HSE06 run on interstitial H near the interface of nitrided SiO2 on 4H-SiC(11-20), 6.8 Å into the 4H-SiC from interface 2, bonded to 1 C at charge +1, bonded to 4 Si at charge -1 (remark: one site in one model; shallow levels aren't counted) finished: equilibrium charge state for EF = E_VBM of 4H-SiC = 1 e, equilibrium defect charge with EF aligned to the bottom of the conduction band of 4H-SiC = -1 e
r2SCAN run on α-quartz SiO2 (No. 154), N_O–H_i, charge 0, atom: O with 2 Si at 1.62 Å, 2.3 Å from the defect finished: ground-state q_Bader(O) = -1.62 e, change in O Bader charge relative to the perfect crystal = 0.00 e